Calculated properties

DD-PBE0 on HSE06 geometries run on monoclinic hafnium(IV) oxide (P21/c), defect pair of a substitutional lanthanum impurity at the hafnium site and a substitutional niobium impurity at the hafnium site, charge +2, spin 1, about C1 symmetry, nucleus: O with 3 Hf at 2.13 to 2.29 Å and 1 O at 2.36 Å, with the most spin finished: ¹⁷O isotropic hyperfine coupling constant = -21.1 MHz, uniaxial hyperfine constant b of the oxygen-17 nucleus (A∥ = a + 2b) = -59.2 MHz, ¹⁷O nuclear quadrupole coupling e²Qq/h = -13.8 MHz, Voronoi spin population of the atom = 0.790 electrons